V$_3$Ru [No. 225]; DFT-r2SCAN; wavelength (dip in reflectance) 440 nm; reflectance (dip in reflectance) 58 %